Simulation summary

Formula; Symmetry; Case; Method; Result
monoclinic SnTi₂ZrS₈; P2/m, #10; ε_biax = -0.75% in the (001) plane; r2SCAN+D3(BJ); lowest optical phonon at the zone centre (negative if imaginary) -58.12 cm⁻¹
cubic NiMnTaTi; F-43m, #216; ε_biax = +1% in the (001) plane; DFT-HSE06; lowest optical phonon at the zone centre (negative if imaginary) 158.1 cm⁻¹
rhombohedral LaSbO₃; R3m, #160; -; DFT-PBEsol; "lowest optical phonon at the zone centre (negative if imaginary) 106.9 cm⁻¹; mean electronic relative permittivity 3.877; long-wavelength refractive index (mean over directions) 1.969; birefringence (extraordinary less ordinary index) -0.075"
1T-PdSe2; P-3m1; at 1 GPa; HSE06+D3(BJ); lowest optical phonon at the zone centre (negative if imaginary) 125.5 cm⁻¹
Mn5As; Cmmm; -; MACE-MPA-0 (machine-learned potential); lowest optical phonon at the zone centre (negative if imaginary) 95.58 cm⁻¹
trigonal ordered Cd₀.₆₂₅Hg₀.₃₇₅S; P3m1, #156; ε_biax = -3% in the (0001) plane; Stillinger-Weber (force field); lowest optical phonon at the zone centre (negative if imaginary) 26.54 cm⁻¹
tetragonal AuPdSrSi₂; I-4m2, #119; uniaxially strained by -2.4% along [110]; MACE-MPA-0 (machine-learned potential); lowest optical phonon at the zone centre (negative if imaginary) 57.32 cm⁻¹
MgPbCdCuTe4; P2/m; -; DFT-PBEsol; lowest optical phonon at the zone centre (negative if imaginary) -55.42 cm⁻¹